Computed values

With r²SCAN+SOC, we obtain for the (11-20) surface of Ti4AuC2As (P-6m2) (4.6 Å film) an E$_{vac}$ − E$_F$ of 4.0 eV.
With HSE06 hybrid DFT, we obtain for the LaYNi$_4$Sn$_2$(11$\bar{2}$0) surface (P$\bar{6}$m2, no. 187) (film thickness 6.5 Å) an E$_{vac}$ − E$_F$ of 3.7 eV.